Calculated properties

- rhombohedral MgHfO<sub>3</sub> (space group #161), (11-20) facet: r2SCAN+rVV10 surface energy γ 2.01 J m⁻²
- trigonal Ni<sub>2</sub>SnSe<sub>3</sub> (space group #164), (0001) facet, spin polarization neglected: DFT-LDA surface energy γ 0.41 J m⁻²
- trigonal Pt<sub>3</sub>Be<sub>2</sub> (space group #164), (11-22) facet: r2SCAN meta-GGA surface energy γ 2.23 J m⁻²
- InVO4 (space group I-4), (100) surface: r2SCAN+rVV10 surface energy γ 0.34 J m⁻²
- Ba3MgTl (space group Pmc21), (112) surface: r2SCAN+rVV10 surface energy γ 0.49 J m⁻²
- monoclinic Rb<sub>3</sub>TlO<sub>3</sub> (space group #14), (10-1) facet: r2SCAN meta-GGA surface energy γ 0.37 J m⁻²
- CdSn2As2 (space group R-3m), (01-15) surface: RPBE surface energy γ 0.21 J m⁻²
- cubic Mg<sub>26</sub>CdSe<sub>27</sub> (space group #225), (100) facet: r2SCAN meta-GGA surface energy γ 0.39 J m⁻²
- tetragonal ZnIn<sub>2</sub>SnN<sub>4</sub> (space group #121), (112) facet: r2SCAN meta-GGA (remark: may be polar) surface energy γ 1.76 J m⁻²
- monoclinic Ca<sub>2</sub>TaMoO<sub>6</sub> (space group #11), (010) facet: r2SCAN+U+rVV10 surface energy γ 1.58 J m⁻²
- orthorhombic InF<sub>3</sub> (space group #63), (010) facet: r2SCAN meta-GGA surface energy γ 0.51 J m⁻²
- monoclinic Ca<sub>2</sub>Ni<sub>3</sub>O<sub>8</sub> (space group #12), (201) facet, spin polarization neglected: r2SCAN+rVV10 surface energy γ 1.75 J m⁻²